First-principles data

Crystal  Case  Method  Remark  Result
low-density non-crystalline InGaZnO4 (mass density 5.53 g/cm³)  O atom (bonded to 1 Ga and 3 Zn; 3.87 Å from the defect) at an O vacancy (charge +2; the missing O was bonded to 2 Ga and 2 Zn; nearest metals Zn at 2.1 Å, Ga at 2.3 Å, Ga at 2.4 Å, Zn at 2.4 Å and Ga at 2.9 Å)  r2SCAN  such values missed their lab check; a learned potential made the glass  quadrupole coupling C_Q of ¹⁷O 1.50 MHz; field-gradient asymmetry η 0.65
amorphous oxide of In and Ga in the atomic ratio 3:1  O atom (bonded to 2 In and 1 Ga at 1.82 to 2.24 Å), defect-free, melt-quenched sample 3  LAK on r2SCAN geometries  such values missed their lab check; a learned potential made the glass  quadrupole coupling C_Q of ¹⁷O 4.95 MHz
amorphous phase of In-Ga-Zn-O with 5:1:3 cation stoichiometry  O atom (bonded to 3 In and 1 Zn at 1.99 to 2.28 Å) (the lower in coupling of 2 such), defect-free, melt-quenched sample 3  HSE06 on r2SCAN geometries  such values missed their lab check; a learned potential made the glass  quadrupole coupling C_Q of ¹⁷O -2.80 MHz